## MoC (P6̄m2), tantalum interstitial migration
r2SCAN results
remark: not checked against measurements
energy of the true interstitial above the lowest form, where it takes a host atom's site: 1.26 eV

## missing nitrogen atom with 2 added hydrogen atoms near the Si(001)/Si₂N₂O interface, 0.2 Å into the Si from interface 1
r2SCAN results
remark: one site in one model; the passivant doesn't stay bonded at the defect; this method missed its lab check
N-H bond length (charge state +1): 1.028 Å
harmonic N-H stretch wavenumber (charge state +1): 3345 cm-1
anharmonic N-H stretch wavenumber (charge state +1): 3194 cm-1
harmonic N-D stretch wavenumber (charge state +1): 2444 cm-1
anharmonic N-D stretch wavenumber (charge state +1): 2363 cm-1

## wurtzite GaN co-doped with Be (16.7% of cation sites) and Ti (16.7% of cation sites), stress-free, one quasi-random Ga32Be8Ti8N48 cell, uniform polarization reversal through the layered hexagonal structure
PBEsol results
remark: the same calculation in r2SCAN+rVV10 missed its lab check; real films switch at far lower fields
intrinsic coercive field from the path's steepest slope (forward): 23.6 MV/cm
intrinsic coercive field from the path's steepest slope (backward): 24.0 MV/cm

## V_O defect in the interface region of SiO₂ on Ge(001), 2.8 Å into the amorphous SiO2 from interface 2, at a site bonded to 2 Si
HSE06 results
remark: one site in one model
net spin moment (charge state +2): 0.00 μB
shortest distance across the vacancy, Si-Si (charge state +2): 4.25 Å

## amorphous Al2O3 between TaN(001) electrodes with 4.8 more O per nm², O atom (bonded to 1 Si at 1.72 Å and 2 Al at 1.84 Å; bonded to the added Si; 3.9 Å into the amorphous Al2O3 from the electrode's outer plane) at Si on Al's site (2.9 Å into the amorphous Al2O3 from the electrode's outer plane) in a stack
r²SCAN ΔSCF results
remark: atoms' shifts narrowly missed their lab check; one small model of the interface; the stack has a lower, rebuilt form; the oxide's binding energies are probably too high
core-level O 1s binding energy (from the Fermi level, calibrated to one measured line): 533.38 eV

## Si(110):F with one F per top Si, etch step (*Si)SiF3 + Br(g) → *Si• + SiBrF3(g) (Br• breaking the last Si-Si back bond; once the site has reacted with 2 F2), 1.25 nm² cell
HSE06-D3(BJ)//r²SCAN+rVV10 with a ωB97M-V cluster correction results
remark: not checked against measurements; without the halogen atom's spin-orbit coupling
adsorption energy before reaction (negative if bound): -0.16 eV

## gas-phase oxidative addition Ru(PhEt) + H2S → RuH(PhEt)(SH), PhEt: ethylbenzene
transition-state theory with Eckart tunneling on PBE0-D3(BJ)//ωB97X-D3(BJ) (ωB97X-V for some structures) results
remark: the same calculation in ωB97M-V missed its lab check on rates; in ωB97M-V at 300 °C it's limited by collisions, so only an upper bound; needs a change of spin, so may be far slower; overstated, as the saddle lies below the reactants; may be far slower at low pressure
log10 of the rate constant in cm³ molecule⁻¹ s⁻¹ (100 °C, triplet path, high-pressure limit): -9.4
log10 of the rate constant in cm³ molecule⁻¹ s⁻¹ (200 °C, triplet path, high-pressure limit): -9.3
log10 of the rate constant in cm³ molecule⁻¹ s⁻¹ (300 °C, triplet path, high-pressure limit): -9.3
log10 of the rate constant in cm³ molecule⁻¹ s⁻¹ (400 °C, triplet path, high-pressure limit): -9.3

## CH₃CH₂I* → C₂H₅* + I* on Ir(111) precovered with 2.9 CH₂CHCH₂/nm², 1.03 nm² cell
rev-vdW-DF2 results
remark: this method missed its lab check on clean surfaces' barriers; the program warned about an electronic state; the layer rearranges into a higher form than its reference, and a lower one may exist; any barrier to entering the layer is left out
energy of the transition state relative to the gas-phase reactant: -0.28 eV